DFT results

Within r²SCAN, a (001)-oriented surface of orthorhombic Fe$_{3}$N (space group C222$_{1}$) (terminated by a half-occupied layer of N, with 3 Fe beneath) is found to have an outer atoms move out from slab middle (N) of -0.17 Å.
Within r²SCAN+rVV10 with HSE06 band edges, As on Se's site in γ-InSe (space group R3m) (site 3a at 0 0 0.28) is found to have a unpaired electrons (charge 0) of 1 and a unpaired electrons (charge -1) of 0.00.
Within r²SCAN with HSE06 band edges, Ti on Al's site in CaAl2SiO6 (space group Cc) (site 4a at 0.3 0.4 0.97) (remark: further charges may be stable) is found to have a transition level above valence band (+1/0) of 5.12 eV, a transition level below conduction band (+1/0) of 1.52 eV, a transition level above valence band (0/-2) of 6.02 eV and a transition level below conduction band (0/-2) of 0.62 eV.
Within HSE, interstitial H (H$_{i}$) in alpha-quartz-type GaAsO$_{4}$ (space group P3$_{1}$21) (remark: further charges may be stable) is found to have a transition level above valence band (+1/0) of 4.60 eV, a transition level below conduction band (+1/0) of 0.81 eV, a transition level above valence band (0/-1) of 5.00 eV and a transition level below conduction band (0/-1) of 0.40 eV.
S on O's site in monoclinic HfO2 (space group P21/c) was studied in HSE (remark: the host may rearrange around S_O(+6); S_O(+6) may not be converged), where its transition level above valence band (+6/+4) equals 1.02 eV and its transition level below conduction band (+6/+4) equals 4.67 eV.
Within r²SCAN+rVV10, a (021)-oriented surface of orthorhombic La$_{3}$SbSe$_{6}$ (space group Cmc2$_{1}$) (terminated by 2 Se, with La beneath, from the bulk band edges) is found to have an electron affinity of 4.21 eV.
Within r²SCAN, a (10$\bar{1}$0)-oriented surface of hexagonal Ho(OH)$_{3}$ (O-terminated, with 2 H beneath) is found to have an outer atoms move out from slab middle (O) of -0.01 Å.
Within r²SCAN+U, a (111)-oriented surface of monoclinic Bi$_{2}$CoMnO$_{6}$ (space group C2/c) (terminated by O (out of Bi$_{2}$O$_{2}$), with Bi$_{2}$O (out of Bi$_{2}$O$_{2}$) and O beneath) is found to have a surface energy of 0.81 J/m².
Within r²SCAN+rVV10 on a learned potential's paths, Mg interstitial migration in cubic MgCd$_{7}$Te$_{8}$ (space group F$\bar{4}$3m) (ion charge: 2, path: the easiest) is found to have a migration barrier of 0.65 eV.
Within HSE, a vacant O site (Va$_{O}$) in orthorhombic Sr$_{2}$Ta$_{2}$O$_{7}$ (space group Cmcm) (crystallographic site 8f, atomic coordinates (0, 0.21, 0.01)) (remark: further charges may be stable; The perfect crystal gains by a distortion that a defect or a carrier set off in another calculation, so it is probably unstable at 0 K, and these numbers are for the undistorted form) is found to have a transition level above valence band (+2/+1) of 4.08 eV and a transition level below conduction band (+2/+1) of 0.35 eV.
A neutral vacant Ir site (Va$_{Ir}$) in L21 Ir$_{2}$MnGa (Ir-rich) was studied in r²SCAN, where its defect formation energy equals 0.47 eV.
Within r²SCAN with HSE06 band edges, F on S's site in Hf2N2S (space group Immm) (in the growth that favours it most) is found to have a formation energy with Fermi level in mid gap of 0.99 eV.
Substitutional F on the S site (F$_{S}$) in rhombohedral TlBiS$_{2}$ (space group R$\bar{3}$m) (at the allowed chemical potentials that minimize its formation energy) was studied in r²SCAN+rVV10 with HSE06 band edges, where its formation energy with Fermi level in mid gap equals 0.33 eV.
A vacant Sb site (Va$_{Sb}$) in monoclinic Rb$_{3}$Sb$_{2}$Br$_{9}$ (space group P2$_{1}$/c) (Wyckoff 4e, x = 0.32, y = 0.51, z = 0.15) was studied in r²SCAN+rVV10 with HSE06 band edges (remark: further charges may be stable), where its zero phonon line (electron capture at charge -2) equals 1.03 eV, its relaxation energy (electron capture at charge -2) equals 1.05 eV, its mean phonon energy (electron capture at charge -2) equals 13 meV, its lower bound on the Huang Rhys factor (electron capture at charge -2) equals 79.8 and its classical barrier to nonradiative capture (electron capture at charge -2) equals 0.00 eV.
The (110) surface of Ca4BiSbO (space group I4mm) (ending in half a plane of Ca over Ca2BiSbO) was studied in r²SCAN+rVV10, where its tensile surface stress averaged over directions equals 0.3 N/m.
A (10$\bar{1}$1)-oriented surface of rhombohedral Nb$_{2}$Ru$_{3}$Ge$_{2}$ (space group R3m) (Ge-terminated, with Ru, Nb, Ru, Ge and Ru beneath, from the bulk band edges) was studied in HSE, where its electron affinity equals 3.91 eV.
Within HSE, substitutional Cr on the Ge site (Cr$_{Ge}$) in α-quartz GeO$_{2}$ is found to have a transition level above valence band (+2/+1) of 0.92 eV, a transition level below conduction band (+2/+1) of 4.68 eV, a transition level above valence band (+1/0) of 2.11 eV, a transition level below conduction band (+1/0) of 3.48 eV, a transition level above valence band (0/-1) of 4.66 eV and a transition level below conduction band (0/-1) of 0.93 eV.
Al on Ca's site in Ca3Al2As4 (space group C2/c) (site 4e at 0 0.1 0.25) was studied in r²SCAN with HSE06 band edges, where its zero phonon line (hole capture at charge 0) equals 0.89 eV, its relaxation energy (hole capture at charge 0) equals 0.30 eV, its mean phonon energy (hole capture at charge 0) equals 24 meV, its lower bound on the Huang Rhys factor (hole capture at charge 0) equals 12.9, its classical barrier to nonradiative capture (hole capture at charge 0) equals 0.29 eV and its emission peak if radiative (hole capture at charge 0) equals 0.59 eV.
Within r²SCAN+rVV10 with HSE06 band edges, a vacant O site (Va$_{O}$) in monoclinic ZrMo$_{2}$O$_{8}$ (space group C2/m) (4i site at (0.16, 0, 0.28), under the growth conditions most favorable for the defect) (remark: further charges may be stable) is found to have a formation energy with Fermi level in mid gap of 0.56 eV.
Within r²SCAN+rVV10 with HSE06 band edges, the Se self-interstitial (Se$_{i}$) in antifluorite Na$_{2}$Se (space group Fm$\bar{3}$m) (remark: further charges may be stable) is found to have a transition level above valence band (+2/0) of 0.40 eV, a transition level below conduction band (+2/0) of 2.64 eV, a transition level above valence band (0/-1) of 2.34 eV, a transition level below conduction band (0/-1) of 0.71 eV, a transition level above valence band (-1/-2) of 2.52 eV and a transition level below conduction band (-1/-2) of 0.52 eV.
Within r²SCAN+rVV10 with HSE06 band edges, the Se self-interstitial (Se$_{i}$) in monoclinic Ge$_{2}$TeSe (space group Pm) (at the allowed chemical potentials that minimize its formation energy) (remark: further charges may be stable) is found to have a formation energy with Fermi level in mid gap of 1.59 eV.
A vacant Ge site (Va$_{Ge}$) in monoclinic AuGeAs (space group C2) (at the allowed chemical potentials that minimize its formation energy) was studied in r²SCAN with HSE06 band edges (remark: further charges may be stable), where its formation energy with Fermi level at valence band top (charge 0) equals 1.96 eV, its formation energy with Fermi level at valence band top (charge -1) equals 2.36 eV, its formation energy with Fermi level at valence band top (charge -2) equals 2.87 eV, its formation energy with Fermi level at valence band top (charge -3) equals 3.74 eV and its formation energy with Fermi level at valence band top (charge -4) equals 4.70 eV.
Within HSE, substitutional N on the O site (N$_{O}$) in orthorhombic Mg$_{3}$ZnO$_{4}$ (space group Cmmm) (Wyckoff position 4h (0.25, 0, 0.5)) is found to have a transition level above valence band (+1/0) of 1.10 eV, a transition level below conduction band (+1/0) of 4.19 eV, a transition level above valence band (0/-1) of 1.97 eV and a transition level below conduction band (0/-1) of 3.32 eV.
A (10$\bar{1}$4)-oriented surface of rhombohedral Cr$_{2}$(SO$_{4}$)$_{3}$ (space group R$\bar{3}$) (O-terminated, with CrO$_{2}$ beneath) was studied in r²SCAN+U, where its surface energy equals 0.82 J/m².